{"compound": "BaMn2Bi2", "space_group": "I4/mmm", "system": "at 1.5 GPa", "method": "r2SCAN", "calculated band gap [eV]": 0.41}
{"compound": "Cl2 I1 Na1", "space_group": "P6_3/mmc", "method": "PBEsol+D3(BJ)", "calculated band gap [eV]": 1.04}